First-principles data

AlAs2In6P5 (Cm) was studied in r²SCAN, where its cell volume per atom equals 25.6 Å3/atom.